First-principles data

With r²SCAN+rVV10 with HSE06 band edges, we obtain for Zr(0001) (P6_3/mmc)/LaYO3(100) (Pnma) (remark: this method failed a lab check: a barrier's change between two metals on one substrate) an electron barrier of 1.63 eV and a hole barrier of 4.73 eV. With r²SCAN+rVV10, we obtain for 1L-SnS contacted by TiC(100) a unrelaxed work of separation of 0.607 J/m², a spacing of 2.95 Å, a work function of the contact of 4.64 eV and a change of vacuum level on adding the sheet of -0.126 eV. With HSE06 + SOC, we obtain for the InAs/Ga0.625Al0.375Sb interface (substrate: InAs(001)) an electron barrier from the first layer into the second of 1.22 eV, a hole barrier from the first layer into the second of -0.458 eV, a calculated first layer's gap of 0.300 eV and a calculated second layer's gap of 1.06 eV. With HSE06 + SOC, we obtain for In0.1875Al0.125Ga0.6875As/In0.1875Al0.125Ga0.6875As0.8125P0.1875 on GaAs(001) an electron barrier from the first layer into the second of 0.0877 eV, a hole barrier from the first layer into the second of 0.106 eV, a calculated first layer's gap of 1.23 eV and a calculated second layer's gap of 1.42 eV.